Simulation summary

CuFeCoSnGe [Pmma], spins up-up-down-down
functional: LDA
largest spin moment on one atom: 0.000 μB

BAlN2 [Pca21, #29], (001) in-plane biaxial strain of +1.5%
functional: r2SCAN
electron effective mass: 0.68 electron masses

scheelite-type BaMoO4 [I41/a], -3% uniaxial strain along [100]
functional: PET-MAD-S 1.6 (machine-learned potential)
energy relative to the unstrained cell: 2.386 meV/atom
uniaxial stress, positive in tension: -1.464 GPa

Na3NiO2 [P42/mnm, #136]
functional: PBEsol
density of states within about 0.4 eV of the Fermi level: 0.468 states/eV per atom
spin polarisation near the Fermi level: -98.13 %
largest spin moment on one atom: 0.750 μB

CaInAsSe [R3m, #160]
functional: PBEsol
volume: 31.3 Å³ per atom

IrPd8 [I4/mmm, #139]
functional: SevenNet-0 (machine-learned potential)
bulk modulus: 171 GPa

La3Cd2Sn4 [C2/m, #12]
functional: r2SCAN
volume: 29.3 Å³ per atom

Cd4OS3 [Pmn21, #31], under uniaxial strain of +3% in the [100] direction, other dimensions fixed
functional: r2SCAN
electron effective mass: 0.13 electron masses

Y3PbC [Pm-3m, #221], biaxially strained by +1.6% in the (110) plane, cell otherwise fixed
functional: r2SCAN
density of states within about 0.2 eV of the Fermi level: 0.476 states/eV per atom
energy relative to the unstrained cell: 7.356 meV/atom
mean in-plane stress, positive in tension: 3.080 GPa

Si2H2Cl4 [P21/c, #14]
functional: r²SCAN+D3(BJ)
volume: 23.0 Å³ per atom

TiFe4Ir [F-43m, #216], FM configuration
functional: r²SCAN+SOC
magnetic moment: 1.60 μB per atom

K2TeI2Br2 [Pmmn]
functional: HSE06
formation energy: -1.15 eV per atom

In4AlP4Sb [Imm2, #44]
functional: r2SCAN
remark: doubtful
hole mass (harmonic mean over directions): 0.187 m_e

InAl3BP5 [Cm]
functional: MACE-MPA-0 (machine-learned potential)
shear modulus (Hill average): 39.13 GPa
Young's modulus (Hill average): 102.1 GPa
Poisson's ratio (Hill average): 0.304
Vickers hardness (empirical estimate): 5.908 GPa
longitudinal speed of sound in a polycrystal: 6.777 km/s
transverse speed of sound in a polycrystal: 3.593 km/s

La2Pt5Si2 [P4/mmm]
functional: r2SCAN
remark: doubtful
density of states within about 0.2 eV of the Fermi level: 0.390 states/eV per atom

B19 TiPt [Pmma], +2% biaxial strain in the (100) plane
functional: r2SCAN
longest distance from Pt to its first shell of neighbours: 2.924 Å
strain normal to the (100) plane: -1.732 %

PbGe3 [P-4m2, #115]
functional: SCAN
density of states within about 0.2 eV of the Fermi level: 0.103 states/eV per atom

Ir2AgZn5 [I4/mmm, #139]
functional: PBEsol
volume: 13.8 Å³ per atom

ScAl2SiNO [R-3m, #166]
functional: r2SCAN
formation energy: -1.44 eV per atom

MgZr2Pt4Zn [R-3m, #166]
functional: optB88-vdW
density of states within about 0.2 eV of the Fermi level: 0.539 states/eV per atom

Zr3PtS6Se2 [P3m1, #156], (0001) in-plane biaxial strain of -3%
functional: rev-vdW-DF2
energy relative to the unstrained cell: 21.42 meV/atom
mean in-plane stress, positive in tension: -5.122 GPa

Mg6Te5Se [C2/m, #12], [001], [010] shear strain component = +2.4%
functional: PBEsol
remark: doubtful
electron effective mass: 0.23 electron masses

In8As7Sb [P-4m2, #115]
functional: PBEsol+D3
remark: doubtful: it includes the strain energy of another functional's geometry
formation energy: -0.17 eV per atom

Au2AlGaO4 [R-3m, #166]
functional: HSE06
calculated band gap: 1.38 eV